Computed values

RbPuIrO6 (space group #12) was studied in r2SCAN+U, where its mean atomic volume equals 16.7 Å^3/atom.
Within r2SCAN+U, Na2Ce(CO3)(PO4) (space group #11) is found to have a me*[010] of 23 m_e.
Within r²SCAN, tin-119 Mössbauer spectra of LaRhAgSn2 (space group #129) is found to have a mean IS (vs. CaSnO3 or SnO2) of 1.73 mm/s.
C6H8N2O4 (space group #14) was studied in r2SCAN+rVV10 shifted to the HSE06 gap, where its threshold energy for direct absorption of 1 per micrometer equals 2.88 eV, its calculated absorption onset relative to the band gap equals 0.05 eV, its threshold energy for direct absorption of 10 per micrometer equals 2.88 eV, its α_dir(589 nm) equals 0.00 per μm and its ideal PCE at 0.5 μm absorber thickness (direct transitions only) equals 5.7 %.
Within r2SCAN shifted to the HSE06 gap, CuPdTeO6 (space group #15) is found to have an index of refraction for c-polarized light (589 nm) of 2.45, a refractive index along a* (λ = 589 nm) of 2.63 and an index of refraction for b-polarized light (589 nm) of 2.65.
Within r2SCAN+rVV10, MnTiS4 (space group #12) is found to have an enthalpy of formation of -1.13 eV/atom.
Within r2SCAN+rVV10, NbSbF10 (space group #2) is found to have an EFG tensor eigenvalue Vzz for Nb of -12.5 ×10²¹ V/m², an EFG asymmetry (Nb) of 0.49, a magnitude of CQ(Nb) of 96.6 MHz, a position of the highest-frequency peak in the niobium NQR spectrum of 15.8 MHz, an EFG tensor eigenvalue Vzz for Sb of -9.23 ×10²¹ V/m² and an EFG asymmetry (Sb) of 0.71.
Within r²SCAN, MgGa6Sn (space group #38) is found to have a Re εr at 633 nm wavelength of -49 and an imaginary dielectric function ε2(633 nm) of 25.